Simulation summary

With r²SCAN, we obtain for Mo₄KC₁₄S₈ (P3) a magnetic moment per atom of 0.00 μB per atom.